DFT results

formula  space group  functional  result
CsK2Ho(PO4)2  No. 164  r2SCAN meta-GGA  bulk modulus 62 GPa
ThFe2Si2  I4/mmm  r2SCAN meta-GGA  net moment 0.00 μB/atom
Ca4Ta2O9  No. 60  r2SCAN shifted to the HSE06 gap  onset of direct absorption at 1 per μm 6.40 eV; calculated onset above band gap 0.13 eV; onset of direct absorption at 10 per μm 6.56 eV; direct absorption at 589 nm 0.00 per μm; efficiency of an ideal solar cell 0.5 μm thick by direct absorption 0.0 %
CsRbSnTe3  P-1  r2SCAN+rVV10  quadrupole coupling size (Rb) 4.65 MHz; highest NQR line (Rb) 2.47 MHz; field gradient Vzz (Sn) 10.7 ×10²¹ V/m²; field gradient's asymmetry (Sn) 0.93
ScHfZr2  No. 160  r2SCAN meta-GGA  unscreened plasma energy of free electrons 3.74 eV; least unscreened plasma energy over polarisations 2.54 eV; lowest plasmon 15.90 eV; plasmonic quality −ε1/ε2 at 633 nm 0.16; sunlight absorbed by an opaque piece 39 %; daylight through a 10 nm film 24 %
C20H20CoN2O8  No. 2  r2SCAN+rVV10  elastic constant (C24) 0.8 GPa; elastic constant (C25) -0.9 GPa; elastic constant (C26) -1.1 GPa; elastic constant (C34) 31.5 GPa; elastic constant (C35) -9.5 GPa; elastic constant (C36) -3.7 GPa
Ba3Zn2Al2  No. 57  r2SCAN meta-GGA  magnetisation 0.015 T; spin polarisation at Fermi level -19 %
Na3Tl(PO4)2  No. 12  r2SCAN shifted to the HSE06 gap  onset of direct absorption at 1 per μm 4.43 eV; calculated onset above band gap 0.82 eV; onset of direct absorption at 10 per μm 4.75 eV; direct absorption at 589 nm 0.00 per μm; efficiency of an ideal solar cell 0.5 μm thick by direct absorption 0.0 %
Fe3Al (triiron aluminide)  No. 71  r2SCAN meta-GGA  mean Bader basin volume (Fe) 13.6 Å³; mean Bader basin volume (Al) 8.0 Å³
Zr3GeTe3  No. 214  r2SCAN+rVV10  shear modulus 46.4 GPa; Young's modulus 114 GPa; Poisson ratio 0.23; density 6.74 g/cm³; hydrostatic bulk modulus 68.9 GPa; universal anisotropy index 0.74
Pt7SnSi2  No. 139  r2SCAN meta-GGA  elastic constant (C11) 312 GPa; elastic constant (C12) 213 GPa; elastic constant (C13) 161 GPa; elastic constant (C33) 319 GPa; elastic constant (C44) 48.3 GPa; elastic constant (C66) 132 GPa
SrGa2Ge2  No. 164  r2SCAN meta-GGA  interband ε2 (0.5 eV) 8.2; interband ε2 (0.75 eV) 4.0; interband ε2 (1 eV) 2.4; interband ε2 (1.25 eV) 4.3; interband ε2 (1.5 eV) 15; interband ε2 (2 eV) 17
MnCoAs  Pnma  r2SCAN meta-GGA  magnetisation 0.90 T; spin polarisation at Fermi level -7 %
TlLa2NiO6  No. 14  r2SCAN+U shifted to the HSE06 gap  calculated onset above band gap 0.49 eV; onset of direct absorption at 10 per μm 2.30 eV; direct absorption at 589 nm 2.9 per μm; efficiency of an ideal solar cell 0.5 μm thick by direct absorption 15.4 %
Ag3Bi3ZrS8  No. 166  HSE06 hybrid DFT  calculated least direct gap 1.99 eV; calculated band gap with spin-orbit coupling 0.89 eV; calculated least direct gap with spin-orbit coupling 1.45 eV
Y3Bi2Te  No. 71  r2SCAN+rVV10  elastic constant (C11) 110 GPa; elastic constant (C12) 16.8 GPa; elastic constant (C13) 60.8 GPa; elastic constant (C22) 158 GPa; elastic constant (C23) 16.5 GPa; elastic constant (C33) 109 GPa
YScPdAu  No. 216  r2SCAN meta-GGA  energy of formation -0.85 eV/atom
CePuH2Br4  No. 187  r2SCAN+rVV10  magnetisation 0.36 T
C6H10BaNiO11  No. 9  r2SCAN+U+rVV10  shear modulus 13.2 GPa; Young's modulus 33.6 GPa; Poisson ratio 0.28; density 2.57 g/cm³; hydrostatic bulk modulus 24.7 GPa; universal anisotropy index 0.61
Pt2AuZn4  No. 65  r2SCAN meta-GGA  resistivity times mean free path along worst axis 31.0 ×10⁻¹⁶ Ω m²
SrV2O6 (strontium metavanadate)  No. 12  r2SCAN meta-GGA  electron mass (along b) 1.5 m_e; electron mass (at 5° from [101]) 3.2 m_e; electron mass (at 19° from [10−1]) 39 m_e
Rb3TlAu6Se5  No. 157  r2SCAN+rVV10  field gradient Vzz (Rb) 2.48 ×10²¹ V/m²; field gradient's asymmetry (Rb) 0.70; quadrupole coupling size (Rb) 8.00 MHz; highest NQR line (Rb) 4.31 MHz; field gradient Vzz (Tl) -10.1 ×10²¹ V/m²; field gradient's asymmetry (Tl) 0.00
WAlSi  No. 107  r2SCAN meta-GGA  resistivity times mean free path along worst axis 23.0 ×10⁻¹⁶ Ω m²
Sr5GeSi2  I4/mcm  r2SCAN meta-GGA  interband ε2 (0.5 eV) 4.7; interband ε2 (0.75 eV) 4.9; interband ε2 (1 eV) 6.0; interband ε2 (1.25 eV) 7.6; interband ε2 (1.5 eV) 12; interband ε2 (2 eV) 14